Simulation summary

Task: estimate the GGA-PBE result for full-Heusler Sr2AuBi.
Answer: density ρ 7.50 g/cc, decomposition energy (negative if stable) -23 meV per atom and crystal binding energy relative to isolated atoms 3.06 eV per atom

Q: What does GGA-PBE give for RuBe2 [P-62m, #189]?
A: The density ρ is 6.19 g/cc, the crystal binding energy relative to isolated atoms is 4.72 eV per atom and the density of states at the Fermi level is 0.53 per eV per atom.